Computed values

Q: What does r²SCAN+rVV10 give for trigonal RbCu3Se2 [P-3m1]?
A: The √⟨u²⟩ per Cartesian component for Rb at 0 K is 0.057 Å, the √⟨u²⟩ per Cartesian component for Cu at 0 K is 0.056 Å and the √⟨u²⟩ per Cartesian component for Se at 0 K is 0.049 Å.